Calculations on K2FeGeTe4 (I-42m) (+1% uniaxial strain along [001]) with M06-SX (remark: doubtful: the cell isn't fully relaxed) yield an average volume per atom of 32.9 Å3/atom. With DD-PBE0, we obtain for La1 O6 Ta1 Ti1 (P-31c) a calculated smallest direct gap of 5.743 eV. Calculations on B2 Fe1 In1 O6 (R-3) with hybrid DFT (HSE06) (remark: not the ground state; without LO-TO splitting) yield a highest optical phonon frequency at Γ of 1256 1/cm. With DFT (r2SCAN), we obtain for Al2 Fe3 Pb1 (P-6m2) a magnetic moment per atom of 1.01 Bohr magnetons per atom. With DFT (PBEsol), we obtain for Se1 Zr1 (P-6m2) (in the ZrTe lattice) a N(E) within ~0.2 eV of EF of 0.155 states/eV per atom and an average Fermi velocity of 2.704 10⁵ m/s. With PET-MAD-S 1.6 (machine-learned potential), we obtain for Mg3PdZn2 (P4/mmm) (remark: without LO-TO splitting) a highest optical phonon frequency at Γ of 289 1/cm. Calculations on AuSn2 (C2/c) with DFT (r2SCAN) yield a N(E) within ~0.2 eV of EF of 0.404 states/eV per atom. With TM, we obtain for B4 W1 (P6₃/mmc) a formation energy per atom of -0.27 eV atom⁻¹. With BEEF-vdW, we obtain for Al1 Pd3 (I4/mcm) a calculated Eg of 0.00 eV. Calculations on Pt1 Rh1 V1 W1 (Pmmm) with PET-OMat-S (machine-learned potential) yield a GH of 130.2 GPa, a polycrystalline Young's modulus (Hill) of 334.7 GPa, a Poisson's ratio (Voigt–Reuss–Hill average) of 0.285, a polycrystalline longitudinal sound velocity of 5.343 km s⁻¹, a vt (polycrystal) of 2.930 km s⁻¹ and a Debye temperature from elastic wave velocities of 398.1 K. Calculations on CaFeMnGe2 (I-4m2) with LAK yield a N(E) within ~0.2 eV of EF of 0.579 states/eV per atom, an electron spin polarization in an energy window around EF of -18.58 % and a largest local magnetic moment (spin contribution) of 3.612 μB. Calculations on C3 I1 N1 (P2₁/m) (at p = 1.5 GPa) with HSE06+D3 yield an average volume per atom of 19.7 Å3/atom.